Simulation summary

| crystal | space group | case | theory | remark | atomic spin population (Voronoi partitioning) [electrons] | l = 0 projected spin population in the atom's PAW sphere [electrons] | site-projected net spin of p character (PAW sphere) [electrons] | atomic d spin population ρd (PAW sphere) [electrons] |
|---|---|---|---|---|---|---|---|---|
| diamond cubic Si | No. 227 | In on a lattice site paired with Zn on a lattice site (In_Si–Zn_Si), charge 0, spin 1/2, about Cs symmetry, nucleus: Si with 4 Si at 2.35 to 2.36 Å, 3.79 Å from the atom with the most spin, mean of 2 alike | HSE06 | the cell is far too small for this state | 0.021 | 0.001 | 0.009 | 0.001 |